## La$_{2}$Ta$_{2}$O$_{7}$Cl$_{2}$ [P4$_{2}$/m, #84]
r2SCAN results
crystallographic density D$_{x}$: 6.47 g/cm³
signed distance to the hull of all other phases (positive above): 66 meV per atom
crystal binding energy relative to isolated atoms: 6.81 eV per atom

## La3Si4 [Immm]
r2SCAN results
crystallographic density D$_{x}$: 5.23 g/cm³
signed distance to the hull of all other phases (positive above): -6 meV per atom
crystal binding energy relative to isolated atoms: 5.13 eV per atom
electronic DOS g(E$_{F}$): 0.53 per eV per atom

## CaPbTe2 [R-3m]
r2SCAN+rVV10 results
crystallographic density D$_{x}$: 6.23 g/cm³
signed distance to the hull of all other phases (positive above): 25 meV per atom
crystal binding energy relative to isolated atoms: 3.75 eV per atom

## TiMoC$_{2}$ [P6$_{3}$/mmc, #194]
r2SCAN results
crystallographic density D$_{x}$: 6.87 g/cm³
signed distance to the hull of all other phases (positive above): 10 meV per atom
crystal binding energy relative to isolated atoms: 7.00 eV per atom
electronic DOS g(E$_{F}$): 0.18 per eV per atom